[DFT (r2SCAN)] interstitial H near the interface of SiO2 on Si(111), 2.0 Å into the amorphous SiO2 from interface 1, bonded to 1 O at charge +1, bonded to 1 Si at charge -1 (remark: one site in one model; shallow levels aren't counted; its rebonding leaves an atom further out short of a bond; the defect moves or rebonds away from this site; its depth differs with its charge): thermodynamically stable charge state with the Fermi level at the Si valence band maximum = 1 e, equilibrium charge state at E_F = E_C in Si = -1 e
[DFT (r2SCAN)] Pt substituting for Si near the interface between Si4O5N2 and Si(001), 3.4 angstroms inside the silicon from interface 1 (remark: one site in one model; shallow levels aren't counted): thermodynamically stable charge state with the Fermi level at the Si valence band maximum = 0.00 e, equilibrium charge state at E_F = E_C in Si = -1 e
[DFT (r2SCAN)] near-interface N vacancy complexed with 2 H atoms at Si2N2O/Si(001), 0.2 angstroms inside the silicon from interface 1 (remark: one site in one model; shallow levels aren't counted; the passivant doesn't stay bonded at the defect): thermodynamically stable charge state with the Fermi level at the Si valence band maximum = 1 e, equilibrium charge state at E_F = E_C in Si = 0.00 e
[hybrid DFT (HSE06)] B substituting for Si near the interface between HfO2 and Si(001), 0.0 Å into amorphous HfO2 from interface 1, the upper Si(001) face against HfO2 (remark: one site in one model; shallow levels aren't counted; includes a wider rearrangement of the stack): thermodynamically stable charge state with the Fermi level at the Si valence band maximum = 1 e, equilibrium charge state at E_F = E_C in Si = -1 e
[HISS] a Si vacancy near the interface of HfO2/SiO2 on Si(110), 2.7 Å into the Si from interface 4, the lower (110) face of Si against SiO2, at a site bonded to 4 Si (remark: one site in one model; shallow levels aren't counted; a nearby site is lower; a lower state of another sort isn't counted): thermodynamically stable charge state with the Fermi level at the Si valence band maximum = 2 e, equilibrium charge state at E_F = E_C in Si = -1 e